Simulation summary

When a freestanding sheet of FeCuO (space group P4/nmm, no. 129) (1 layer) is calculated with optB86b-vdW (remark: not the ground state), the total magnetic moment per atom is 1.1 μB per atom. We ran PBEsol on Co6Pd (space group R-3m) and found that its total magnetic moment per atom is 1.5 μB per atom. When MnFe₈ (space group I4/mmm, no. 139) is calculated with r2SCAN, the total magnetic moment per atom is 2.1 μB per atom. We ran HSE06 on a (112̄0) slab of Ru₂CoNi (space group R3̄m, no. 166) (6.5 Å film) and found that its total magnetic moment per atom is 1.4 μB per atom. When a (112̄0) slab of CoAuIn (space group P3m1, no. 156) (6.7 Å film) is calculated with PBEsol, the total magnetic moment per atom is 0.5 μB per atom. We ran r2SCAN on TaMn₄Cd (space group F4̄3m, no. 216) and found that its total magnetic moment per atom is 1.2 μB per atom. We ran HISS on the (11-20) surface of CsScMnBr6 (space group P312) (10.2 Å film) and found that its total magnetic moment per atom is 0.6 μB per atom. We ran r2SCAN on HfTiV₂Se₈ (space group C2/m, no. 12) and found that its total magnetic moment per atom is 0.2 μB per atom. When a (110) slab of CoPt₃ (space group Pmmm, no. 47) (4.4 Å film) is calculated with PBEsol, the total magnetic moment per atom is 0.7 μB per atom. We ran HISS on a (112̄0) slab of CsReF₆ (space group R3̄, no. 148) (8.0 Å film) and found that its total magnetic moment per atom is 0.2 μB per atom. We ran SCAN+rVV10 on Co₂IrNi₃GeSi₅ (space group Pmm2, no. 25) and found that its total magnetic moment per atom is 0.1 μB per atom. We ran r2SCAN+D3(BJ) on a sheet of ZrVTe4 (space group P2/m) (2 layers) and found that its total magnetic moment per atom is 0.3 μB per atom. We ran HSE06 on a (010) slab of TiVO₄ (space group P2₁/m, no. 11) (5.5 Å film) and found that its total magnetic moment per atom is 0.2 μB per atom. When a (100) slab of Cs₂OsCl₅Br (space group I4mm, no. 107) (3.6 Å film) is calculated with PBEsol, the total magnetic moment per atom is 0.2 μB per atom. When Fe2AgAl3 (space group P4/mmm) is calculated with PBEsol, the total magnetic moment per atom is 0.1 μB per atom. When the (100) surface of MnAu3 (space group I4/mmm) (8.0 Å film) is calculated with BEEF-vdW, the total magnetic moment per atom is 1.1 μB per atom.